When GaIn7P5Sb3 (space group R3m, #160) (+1.5% biaxial strain in the (0001) plane) is calculated with PBEsol, the energy relative to the unstrained cell is 4.384 meV/atom and the mean in-plane stress, positive in tension is 1.647 GPa.

We ran PET-MAD-S 1.6 (machine-learned potential) on zinc-blende InSb (space group F-43m) (+1.6% biaxial strain in the (110) plane) and found that its energy relative to the unstrained cell is 4.865 meV/atom and its mean in-plane stress, positive in tension is 1.350 GPa.

When Bi2O2Te (space group I4/mmm, #139) (+3% shear strain between [100] and [001]) is calculated with MACE-MPA-0 (machine-learned potential), the energy relative to the unstrained cell is 1.392 meV/atom and the shear stress is 0.699 GPa.

When Al3TaTi2 (space group Cmmm, #65) (-1.2% uniaxial strain along [100]) is calculated with PET-MAD-S 1.6 (machine-learned potential), the energy relative to the unstrained cell is 0.546 meV/atom and the uniaxial stress, positive in tension is -0.853 GPa.

When CaNb2S6 (space group C2/m) (-2% uniaxial strain along [100]) is calculated with PBEsol, the energy relative to the unstrained cell is 1.241 meV/atom and the uniaxial stress, positive in tension is -0.782 GPa.

We ran PBEsol on Hg2MgS3 (space group Cc, #9) (+1.2% uniaxial strain along [010]) and found that its energy relative to the unstrained cell is 0.498 meV/atom and its uniaxial stress, positive in tension is 0.564 GPa.

We ran PET-OMAD-S (machine-learned potential) on Rb4O8ICl3 (space group Imm2) (+2% uniaxial strain along [010]) and found that its energy relative to the unstrained cell is 0.506 meV/atom and its uniaxial stress, positive in tension is 0.344 GPa.

We ran SevenNet-0 (machine-learned potential) on NbPt (space group Pmma) (+3% shear strain between [001] and [100]) and found that its energy relative to the unstrained cell is 1.806 meV/atom and its shear stress is 1.146 GPa.